Simulation summary

4H-silicon carbide, niobium-on-silicon substitution (Nb_Si), 1×10²⁰ defects per cm³ on Si k sites of the 4H polytype, -1 charge state, 2 unpaired electrons each, excluding scattering by free carriers
functional: r²SCAN + T-matrix and Boltzmann transport
remark: this method missed its lab check on dopants that give free carriers; the defect's scattering is probably a little low; leaves out scattering by the defect's spin or reorientation; rough, as its electronic state depends on the k-points
average defect scattering rate of 2 THz phonons from the force-constant difference alone: 0.24 ns⁻¹
average defect scattering rate of 3 THz phonons from the force-constant difference alone: 1.3 ns⁻¹
average defect scattering rate of 4 THz phonons from the force-constant difference alone: 5.5 ns⁻¹
average defect scattering rate of 6 THz phonons from the force-constant difference alone: 130 ns⁻¹
average defect scattering rate of 8 THz phonons from the force-constant difference alone: 130 ns⁻¹
average defect scattering rate of 12 THz phonons from the force-constant difference alone: 68 ns⁻¹

a-In-Ga-O (cation ratio In:Ga = 1:2), O atom (bonded to 1 In and 2 Ga; to 2 In and 2 Ga without the defect; 1.89 Å from the defect) at interstitial H (charge -1; as a hydroxyl; nearest metals Ga at 2.3 Å, Ga at 2.4 Å, Ga at 2.6 Å, Ga at 3.0 Å and In at 3.3 Å)
functional: r2SCAN meta-GGA
remark: not checked against measurements; a learned potential made the glass; metals trap two of the electrons, and in HSE06 such forms are almost never as stable as charge +1; without the cell's charged background, about 0.2 eV higher per unit of positive charge; with the core hole its sign may differ
initial-state O 1s core-level shift (CLS) from the mean O binding energy in the defect-free film: 0.20 eV
initial-state O 1s core-level binding energy shift relative to the same atom in the defect-free structure: -0.71 eV

non-crystalline In–Ga–Zn oxide with [In]:[Ga]:[Zn] = 3:2:1, O atom (bonded to 2 In and 1 Ga at 1.82 to 2.19 Å), melt-quench model no. 8, without defects
functional: r²SCAN with semicore states
remark: such values missed their lab check; a learned potential made the glass
¹⁷O C_Q: 5.75 MHz

gaseous OsOF2, name: difluorooxoosmium
functional: binary-encounter-Bethe (BEB) theory on G0W0 levels//ωB97X-D3(BJ)
remark: not checked against measurements
kiz (Maxwellian, Te = 2 eV): 1.7e-16 m³/s
kiz (Maxwellian, Te = 3 eV): 1.4e-15 m³/s
kiz (Maxwellian, Te = 5 eV): 9.2e-15 m³/s
kiz (Maxwellian, Te = 10 eV): 5.2e-14 m³/s

amorphous Ga2O3, Ga atom (bonded to 4 O; 3.00 Å from the defect) at an O vacancy holding one H (charge -1; as H on metal; the missing O was bonded to 3 Ga; nearest metals Ga at 1.9 Å, Ga at 1.9 Å, Ga at 2.0 Å, Ga at 2.6 Å and Ga at 3.2 Å)
functional: r2SCAN meta-GGA
remark: not checked against measurements; a learned potential made the glass; metals trap two of the electrons; without the cell's charged background, about 0.2 eV higher per unit of positive charge; with the core hole its sign may differ
initial-state Ga 1s core-level shift (CLS) from the mean Ga binding energy in the defect-free film: 0.33 eV
initial-state Ga 1s core-level binding energy shift relative to the same atom in the defect-free structure: -0.03 eV

reaction TaH2(NH3)Cp2* → TaH(NH3)Cp2* + H* on N-terminated ε-TaN(10-11)
functional: harmonic transition-state theory on r²SCAN+rVV10//rev-vdW-DF2
remark: the same calculation in rev-vdW-DF2 missed its lab check on barriers; an adsorbate's ring lies on the surface, and has nearly left its metal
decadic logarithm of the forward rate coefficient in s⁻¹ at 200 °C: 7.2
decadic logarithm of the forward rate coefficient in s⁻¹ at 300 °C: 8.2
decadic logarithm of the forward rate coefficient in s⁻¹ at 400 °C: 9.0
log10 kb (s⁻¹ per site, unit coverages) at 300 °C: 2.9

c-boron phosphide, tungsten-on-boron substitution (W_B), uncharged, spin moment 1 μB per defect, 1e20 defects per cm³
functional: HSE06 (partly with r²SCAN force constants) + T-matrix and Boltzmann transport
remark: the same calculation in r2SCAN missed its lab check; leaves out scattering by the defect's spin or reorientation; rough, as its electronic state depends on the k-points; the force constants are rough
phonon thermal conductivity degradation (T = 300 K): 79 %
defect-induced thermal resistivity at 300 K: 7.0 m K/kW

a-In-Ga-O (cation ratio In:Ga = 3:1), In atom (bonded to 6 O; 2.97 Å from the defect) at interstitial H (charge -1; as H on metal; nearest metals In at 1.8 Å, In at 1.9 Å, In at 3.0 Å, In at 3.1 Å and In at 3.1 Å)
functional: r2SCAN meta-GGA
remark: not checked against measurements; a learned potential made the glass; usually not the lowest form at this charge; without the cell's charged background, about 0.2 eV higher per unit of positive charge; with the core hole its sign may differ
initial-state In 1s core-level shift (CLS) from the mean In binding energy in the defect-free film: -0.25 eV
initial-state In 1s core-level binding energy shift relative to the same atom in the defect-free structure: -0.18 eV

Nb–O bond cleavage in NbO(OH)2-ONbO(OH)2 (a cluster model of Nb2O5) by HF in aqueous solution, 3 additional explicit waters, etchant concentration 1 mol/L, via initial coordination of the entering group to the metal
functional: ωB97M-V/SMD//B3LYP-D4
remark: this method missed its lab check; the change with temperature is unreliable; the metal has fewer neighbors than in many solids, so may react far more easily than its film; the metal may hold too few waters; ωB97M-V's barriers on metals are below measured ones; forms with a further bridge, which can be much lower, were left out
Gibbs free energy barrier at 80 °C (largest rise from the reactants or any preceding minimum): 37.9 kJ mol⁻¹
log₁₀(k_TST/s⁻¹) per bond (80 °C, [etchant] = 1 M): 7.3

aqueous cleavage of the Ge-Ge bond of GeH3-GeH3 (a cluster model of germanium) by HF2⁻ with NH4⁺, direct mechanism with no adduct intermediate, 3 additional explicit waters, preformed etchant complex at 1 mol/L
functional: LC-ωPBE-D3(BJ)/SMD//B3LYP-D4
remark: this method missed its lab check; the change with temperature is unreliable; ωB97M-V's barriers for Ge and SiGe are far above those from measured etch rates
decadic logarithm of the Eyring–Polanyi rate per bond in s⁻¹ at 80 °C with the pre-formed etchant complex at 1 mol dm⁻³: -11.7

scission of surface-bound CH2CO into surface-bound CH2 and CO on Rh(100)
functional: harmonic transition-state theory on rev-vdW-DF2
remark: this method missed its lab check on barriers
decadic logarithm of the forward rate coefficient in s⁻¹ at 200 °C: 7.1
decadic logarithm of the forward rate coefficient in s⁻¹ at 300 °C: 8.4
decadic logarithm of the forward rate coefficient in s⁻¹ at 400 °C: 9.3
log10 kb (s⁻¹ per site, unit coverages) at 300 °C: 2.2
log10 of the reaction probability per incident gas molecule at 300 °C: 0.0

hydroxylated monoclinic HfO2(001), with 7.6 bridging OH per nm², band of the antisymmetric Hf-O stretch of OH bonded to two Hf (3 modes per cell) at the reacting site after the step O-H* + HfCl4 → O-HfCl3* + HCl, 1.1 nm² cell
functional: rev-vdW-DF2
remark: not checked against measurements; the product may have lower forms; less sure, as it couples to atoms that were held
per-cell infrared absorption intensity for light polarized normal to the surface: 13 km/mol

AlN (aluminum nitride), gallium–nitrogen complex (Ga_Al–N_i), q = +1, point group Cs
functional: r2SCAN meta-GGA
N-N bond distance at the defect site: 1.270 Å
net integrated spin magnetization: 2 μB

VSi2 (vanadium disilicide) in P6_222, C40-type, [2-1-10] tensile loading, transverse and shear stresses relaxed
functional: r2SCAN meta-GGA
remark: this method missed its lab check; run without spin, though a magnetic state lies lower at the highest stress
ideal strength in tension (first peak of the true stress vs. strain curve): 31.2 GPa
normalised ideal strength σid/E: 0.082

GaAs (gallium arsenide) in F-43m, Ni on Ga's site at the Ga core of the 90° Shockley partial, Burgers vector 1/6⟨112⟩, line along ⟨110⟩, glide plane (111), core structure: glide set, with the double-period reconstruction, one defect per 16.0 Å of line
functional: r2SCAN meta-GGA
remark: this method missed its lab check in Si
binding energy to the dislocation (positive = attractive) at a Fermi level 0.21 eV above the VBM: 1.04 eV
binding energy to the dislocation (positive = attractive) at a Fermi level 0.82 eV above the VBM: 0.24 eV

gaseous Hacnac, name: 4-methylamino-3-penten-2-one
functional: G0W0@ωB97X-D3(BJ)//ωB97X-D3(BJ)
EB of occupied level 7 (numbered from the HOMO, degenerate levels grouped): 13.7 eV
EB of occupied level 8 (numbered from the HOMO, degenerate levels grouped): 14.3 eV
EB of occupied level 9 (numbered from the HOMO, degenerate levels grouped): 14.6 eV
EB of occupied level 10 (numbered from the HOMO, degenerate levels grouped): 14.7 eV
EB of occupied level 11 (numbered from the HOMO, degenerate levels grouped): 14.7 eV
EB of occupied level 12 (numbered from the HOMO, degenerate levels grouped): 15.9 eV